Within G₀W₀@r2SCAN (with r2SCAN's spin-orbit coupling added), ZnInGaSnN4 in P-421m is found to have a calculated least direct gap by G0W0 with spin-orbit coupling of 1.19 eV and a calculated excess of the least direct gap over the band gap by G0W0 with spin-orbit coupling of 0.00 eV. Rb2Ga2O(BO3)2 in P21/c was studied in G₀W₀@r2SCAN (with r2SCAN's spin-orbit coupling added), where its calculated least direct gap by G0W0 with spin-orbit coupling equals 7.06 eV and its calculated excess of the least direct gap over the band gap by G0W0 with spin-orbit coupling equals 0.00 eV. Ag2MgSn3Se2S6 in R-3m was studied in G₀W₀@r2SCAN (with r2SCAN's spin-orbit coupling added), where its calculated least direct gap by G0W0 with spin-orbit coupling equals 1.36 eV and its calculated excess of the least direct gap over the band gap by G0W0 with spin-orbit coupling equals 0.08 eV. CdInAlGeN4 in No. 7 was studied in G₀W₀@r2SCAN (with r2SCAN's spin-orbit coupling added), where its calculated least direct gap by G0W0 with spin-orbit coupling equals 2.79 eV and its calculated excess of the least direct gap over the band gap by G0W0 with spin-orbit coupling equals 0.08 eV. Within G₀W₀@r2SCAN (with r2SCAN's spin-orbit coupling added), LiNbF6 in No. 163 is found to have a calculated least direct gap by G0W0 with spin-orbit coupling of 9.99 eV and a calculated excess of the least direct gap over the band gap by G0W0 with spin-orbit coupling of 0.04 eV. CaY2Th2Se8 in R-3m was studied in G₀W₀@r2SCAN (with r2SCAN's spin-orbit coupling added), where its calculated least direct gap by G0W0 with spin-orbit coupling equals 3.19 eV and its calculated excess of the least direct gap over the band gap by G0W0 with spin-orbit coupling equals 0.09 eV. LiGeO2F in No. 6 was studied in G₀W₀@r2SCAN (with r2SCAN's spin-orbit coupling added), where its calculated least direct gap by G0W0 with spin-orbit coupling equals 5.24 eV and its calculated excess of the least direct gap over the band gap by G0W0 with spin-orbit coupling equals 0.00 eV. InBO3 in No. 190 was studied in G₀W₀@r2SCAN (with r2SCAN's spin-orbit coupling added), where its calculated least direct gap by G0W0 with spin-orbit coupling equals 5.94 eV and its calculated excess of the least direct gap over the band gap by G0W0 with spin-orbit coupling equals 0.70 eV. CaHg3Cd3O6(OH)Cl in C2/m was studied in G₀W₀@r2SCAN (with r2SCAN's spin-orbit coupling added), where its calculated least direct gap by G0W0 with spin-orbit coupling equals 2.53 eV and its calculated excess of the least direct gap over the band gap by G0W0 with spin-orbit coupling equals 0.01 eV. ordered In0.625Ga0.375N in No. 81 was studied in G₀W₀@r2SCAN (with r2SCAN's spin-orbit coupling added), where its calculated least direct gap by G0W0 with spin-orbit coupling equals 1.12 eV and its calculated excess of the least direct gap over the band gap by G0W0 with spin-orbit coupling equals 0.00 eV. Within G₀W₀@r2SCAN (with r2SCAN's spin-orbit coupling added), GaBAs2 in No. 122 is found to have a calculated least direct gap by G0W0 with spin-orbit coupling of 1.71 eV and a calculated excess of the least direct gap over the band gap by G0W0 with spin-orbit coupling of 0.12 eV. Within G₀W₀@r2SCAN (with r2SCAN's spin-orbit coupling added), Li2SnO3 in No. 15 is found to have a calculated least direct gap by G0W0 with spin-orbit coupling of 5.47 eV and a calculated excess of the least direct gap over the band gap by G0W0 with spin-orbit coupling of 0.08 eV. Within G₀W₀@r2SCAN (with r2SCAN's spin-orbit coupling added), LiZn2BO4 in No. 7 is found to have a calculated least direct gap by G0W0 with spin-orbit coupling of 5.63 eV and a calculated excess of the least direct gap over the band gap by G0W0 with spin-orbit coupling of 0.00 eV. ordered GaSb0.2As0.8 in No. 82 was studied in G₀W₀@r2SCAN (with r2SCAN's spin-orbit coupling added), where its calculated least direct gap by G0W0 with spin-orbit coupling equals 1.07 eV and its calculated excess of the least direct gap over the band gap by G0W0 with spin-orbit coupling equals 0.00 eV. Within G₀W₀@r2SCAN (with r2SCAN's spin-orbit coupling added), HgRh2S4 in No. 10 is found to have a calculated least direct gap by G0W0 with spin-orbit coupling of 0.83 eV and a calculated excess of the least direct gap over the band gap by G0W0 with spin-orbit coupling of 0.10 eV. Within G₀W₀@r2SCAN (with r2SCAN's spin-orbit coupling added), Y3O3TeI in P4/nmm is found to have a calculated least direct gap by G0W0 with spin-orbit coupling of 3.32 eV and a calculated excess of the least direct gap over the band gap by G0W0 with spin-orbit coupling of 0.99 eV. Within G₀W₀@r2SCAN (with r2SCAN's spin-orbit coupling added), Zr3AsN3 in No. 12 is found to have a calculated least direct gap by G0W0 with spin-orbit coupling of 1.26 eV and a calculated excess of the least direct gap over the band gap by G0W0 with spin-orbit coupling of 0.53 eV. Cd2O(O2) in No. 14 was studied in G₀W₀@r2SCAN (with r2SCAN's spin-orbit coupling added), where its calculated least direct gap by G0W0 with spin-orbit coupling equals 2.15 eV and its calculated excess of the least direct gap over the band gap by G0W0 with spin-orbit coupling equals 0.18 eV. LiIn2GaSb2Te2 in No. 115 was studied in G₀W₀@r2SCAN (with r2SCAN's spin-orbit coupling added), where its calculated least direct gap by G0W0 with spin-orbit coupling equals 0.87 eV and its calculated excess of the least direct gap over the band gap by G0W0 with spin-orbit coupling equals 0.00 eV. Within G₀W₀@r2SCAN (with r2SCAN's spin-orbit coupling added), CsRb3InHf2ZrSbO12 in P3m1 is found to have a calculated least direct gap by G0W0 with spin-orbit coupling of 5.20 eV and a calculated excess of the least direct gap over the band gap by G0W0 with spin-orbit coupling of 0.00 eV. Within G₀W₀@r2SCAN (with r2SCAN's spin-orbit coupling added), Sr3Ta2O8 in C2/c is found to have a calculated least direct gap by G0W0 with spin-orbit coupling of 6.22 eV and a calculated excess of the least direct gap over the band gap by G0W0 with spin-orbit coupling of 0.00 eV. Within G₀W₀@r2SCAN, Na2CN2 in C2/m is found to have a calculated least direct gap by G0W0 with spin-orbit coupling of 6.28 eV and a calculated excess of the least direct gap over the band gap by G0W0 with spin-orbit coupling of 0.21 eV. Ba4ZrAs4 in P42/nmc was studied in G₀W₀@r2SCAN (with r2SCAN's spin-orbit coupling added), where its calculated least direct gap by G0W0 with spin-orbit coupling equals 1.62 eV and its calculated excess of the least direct gap over the band gap by G0W0 with spin-orbit coupling equals 0.02 eV. Within G₀W₀@r2SCAN (with r2SCAN's spin-orbit coupling added), BaCdH4 in No. 62 is found to have a calculated least direct gap by G0W0 with spin-orbit coupling of 4.32 eV and a calculated excess of the least direct gap over the band gap by G0W0 with spin-orbit coupling of 0.00 eV.